According to DFT (PBE), the (001) surface of FeB-type MnB (Pnma) (6.2 Å film) has an electron work function of 4.7 eV.
At the DFT (PBEsol) level, the (010) surface plane of Fe3Ni (Cmmm) (3.9 Å film) (remark: doubtful) shows an electronic density of states near the Fermi level (within about 0.2 eV) of 1.179 states/eV per atom and a spin polarization around the Fermi energy of -65.44 %.
According to DFT (PBEsol), NaLiZrMoO6 (R3) has a mean atomic volume of 11 Å³ per atom.
According to DFT (r2SCAN), ordered Al0.25Ga0.75N (Pm-3m) has a mean atomic volume of 9 Å³ per atom.